DFT results

## reconstructed bare β-Si3N4(0001), one impact of a neutral 75 eV Ar atom, at normal incidence, aim 0.1 Å from the highest Si, passing 0.10 Å from Si 0.6 Å beneath the top and 1.66 Å from N at the top, slab at T = 0 K, depths relative to the highest host atom (positive below, negative above)
r²SCAN molecular dynamics results
remark: the slab is thin for this impact; one trajectory, not a mean
projectile depth after 0.7 fs: -3.17 Å
projectile depth after 4.1 fs: -2.52 Å
projectile depth after 7.5 fs: -1.87 Å
projectile depth after 11 fs: -1.22 Å
projectile depth after 14.7 fs: -0.59 Å
projectile depth after 15.7 fs: -0.47 Å

## clean (-111) surface of monoclinic HfO2, one impact of a neutral 50 eV Ar atom, incident at 75° from the normal, on a line that passes 0.52 Å from O at the top and 1.84 Å from Hf 0.9 Å below the top, slab at 0 K, depths below the host's highest atom, negative above it
r²SCAN molecular dynamics results
remark: one trajectory, not a mean
projectile depth after 112.5 fs: -3.09 Å

## Si(100)-(2×1), with one Br on each dimer atom, one impact of a neutral 5 eV Cl atom, incident along the normal, on a line that passes 0.93 Å from Br 2.1 Å above the top and 0.70 Å from Si at the top, slab at 0 K, depths below the host's highest atom, negative above it
r²SCAN molecular dynamics results
remark: one trajectory, not a mean
projectile depth after 75.3 fs: -3.43 Å
projectile depth after 93.8 fs: -3.48 Å
projectile depth after 133.1 fs: -3.71 Å
projectile depth after 174.6 fs: -4.45 Å
projectile depth after 195.1 fs: -4.91 Å
projectile depth after 237 fs: -5.80 Å

## pristine Si0.5Ge0.5(100) in the p(2×2) asymmetric-dimer configuration, one impact of a neutral 50 eV Ar atom, incident at 55° from the normal, on a line that passes 0.66 Å from Si 3.0 Å below the top and 1.91 Å from Si 1.8 Å below the top, slab at 0 K, depths below the host's highest atom, negative above it
r²SCAN molecular dynamics results
remark: one trajectory, not a mean
projectile depth after 0.8 fs: -2.14 Å
projectile depth after 5 fs: -1.77 Å
projectile depth after 9.2 fs: -1.39 Å
projectile depth after 13.4 fs: -1.02 Å
projectile depth after 17.6 fs: -0.65 Å
projectile depth after 21.8 fs: -0.29 Å

## bare TiN(100), one impact of a neutral 50 eV Ar atom, incident along the normal, aimed at a point 0.1 Å from the highest atom, which is N, on a line that passes 0.10 Å from N at the top and 0.10 Å from Ti 2.2 Å below the top, slab at 0 K, depths below the host's highest atom, negative above it
r²SCAN molecular dynamics results
remark: one trajectory, not a mean
projectile depth after 26.3 fs: -0.30 Å
projectile depth after 48.5 fs: 0.08 Å
projectile depth after 112.3 fs: -0.87 Å
projectile depth after 143.1 fs: -2.17 Å
projectile depth after 167.1 fs: -3.40 Å
projectile depth after 191.2 fs: -4.69 Å